First-principles data

Crystal, Case, Functional, Remark, Result
the reaction Ru(CH3)Cp(CO)2* → RuCp(CO)2* + CH3* on Ru(0001) precovered with 6.3 CH3 per nm², 1.59 nm² cell, r²SCAN+rVV10//rev-vdW-DF2, "the same calculation in rev-vdW-DF2 missed its lab check on clean surfaces' barriers; the layer rearranges into a higher form than its reference, and a lower one may exist; the search may have missed a lower arrangement of the layer", "E_a from the adsorbed reactant 0.82 eV; transition-state energy relative to that on the clean surface, both referenced to the gas phase 2.11 eV"
the reaction MoCp(CO)2(NO)* → Mo(CO)2(NO)* + (Cp)* on Mo(110) precovered with 11.4 O per nm², 1.75 nm² cell, RPBE//rev-vdW-DF2, "the layer rearranges into a higher form than its reference, and a lower one may exist; the layer has a lower arrangement that the search missed", E_a from the adsorbed reactant 3.51 eV